Calculated properties

* a 3-atom Cu cluster on TiN(111), with a full layer of O in the places of the next N, and H on one O in three, unreacted with the surface: RPBE (remark: the same calculation in r2SCAN+rVV10 missed its lab check; an idealized termination) energy of the heaped or upright form less the flat-lying form -1.27 eV
* a 5-atom Ir cluster on monolayer MoS2, unreacted with the surface: rev-vdW-DF2 (remark: the same calculation in r2SCAN+rVV10 missed its lab check; the program warned about an electronic state; the flat form isn't level) energy of the heaped or upright form less the flat-lying form -1.35 eV
* Mo_2 on the (101) surface of α-cristobalite SiO2 bearing 4.9 Cl atoms per nm², without surface reaction: HSE06+D3(BJ)//r²SCAN+rVV10 (remark: the same calculation in r2SCAN+rVV10 missed its lab check; rests on an intact structure that is metastable against reacting with the surface) energy of the heaped or upright form less the flat-lying form 0.06 eV
* Ag_6 cluster on Ru(0001) with a 1/4 ML (2×2) O overlayer in hcp hollow sites, without surface reaction: r²SCAN+rVV10 (remark: this method missed its lab check; a larger cell may hold a lower, longer shape; the slab's magnetism may be an artefact) energy of the heaped or upright form less the flat-lying form 0.29 eV
* 5-atom copper cluster adsorbed on the (2×1)-reconstructed Si(100) surface passivated by one NH2 and one H per dimer, with all NH2 aligned on one side of the row, without surface reaction: r²SCAN+rVV10 (remark: this method missed its lab check; an atom lies within the surface; may include a change of the surface itself; rests on an intact structure that is metastable against reacting with the surface) energy of the heaped or upright form less the flat-lying form -0.12 eV
* a 6-atom Au cluster on bare α-Al2O3(0001), unreacted with the surface: PBEsol (remark: the same calculation in r2SCAN+rVV10 missed its lab check; the flat form isn't level) energy of the heaped or upright form less the flat-lying form 0.64 eV
* 6-atom Al cluster on a single sheet of h-BN, without surface reaction: r²SCAN+rVV10 (remark: this method missed its lab check) energy of the heaped or upright form less the flat-lying form -0.77 eV
* supported Ti_6 cluster on bare θ-TaN(0001), Ta-terminated, without surface reaction: r²SCAN+rVV10 (remark: this method missed its lab check; a larger cell may hold a lower, longer shape; the slab's magnetism may be an artefact) energy of the heaped or upright form less the flat-lying form 1.53 eV
* Sn_5 cluster supported on a WSe2 monolayer, without surface reaction: rev-vdW-DF2 (remark: the same calculation in r2SCAN+rVV10 missed its lab check) energy of the heaped or upright form less the flat-lying form -0.84 eV